PBEsol on r²SCAN geometries run on Mo₂C [Pbcn], dissolved Ti, element-rich limits at μ_i = μ_i(pure element) or where a vacancy formation energy reaches zero, other compounds neglected (remark: the same calculation in r2SCAN missed its lab check) finished: activation energy for Mo-vacancy-mediated diffusion at equilibrium under Mo-rich conditions, referenced to the most stable site = 5.70 eV, C-rich equilibrium activation enthalpy of diffusion via V_Mo, with its most stable site as the zero of energy = 5.40 eV
optB86b-vdW on r²SCAN geometries run on Mo₃Al [Pm3̄n], dissolved Mn, element-rich limits at μ_i = μ_i(pure element) or where a vacancy formation energy reaches zero, other compounds neglected (remark: the same calculation in r2SCAN missed its lab check; this route is in doubt) finished: activation energy for Mo-vacancy-mediated diffusion at equilibrium under Mo-rich conditions, referenced to the most stable site = 6.17 eV, Al-rich equilibrium activation enthalpy of diffusion via V_Mo, with its most stable site as the zero of energy = 5.75 eV
RPBE on r²SCAN geometries run on Mo₃Si [Pm3̄n], dissolved Ni, element-rich limits at μ_i = μ_i(pure element) or where a vacancy formation energy reaches zero, other compounds neglected (remark: the same calculation in r2SCAN missed its lab check; this route is in doubt) finished: activation energy for Mo-vacancy-mediated diffusion at equilibrium under Mo-rich conditions, referenced to the most stable site = 4.89 eV, Si-rich equilibrium activation enthalpy of diffusion via V_Mo, with its most stable site as the zero of energy = 3.19 eV
RPBE on r²SCAN geometries run on MoC [P6̄m2], dissolved Y, element-rich limits at μ_i = μ_i(pure element) or where a vacancy formation energy reaches zero, other compounds neglected (remark: the same calculation in r2SCAN missed its lab check) finished: activation energy for Mo-vacancy-mediated diffusion at equilibrium under Mo-rich conditions, referenced to the most stable site = 7.79 eV, C-rich equilibrium activation enthalpy of diffusion via V_Mo, with its most stable site as the zero of energy = 7.43 eV
optB86b-vdW on r²SCAN geometries run on MoP [P6̄m2], dissolved Nb, element-rich limits at μ_i = μ_i(pure element) or where a vacancy formation energy reaches zero, other compounds neglected (remark: the same calculation in r2SCAN missed its lab check; this route is in doubt) finished: activation energy for Mo-vacancy-mediated diffusion at equilibrium under Mo-rich conditions, referenced to the most stable site = 6.26 eV, P-rich equilibrium activation enthalpy of diffusion via V_Mo, with its most stable site as the zero of energy = 4.89 eV